According to DFT-PBEsol, monoclinic N$_3$Ru$_2$Ta$_4$ (C2/m) (+1.5% (001) biaxial strain) has an atomic volume of 12.7 Å³ per atom.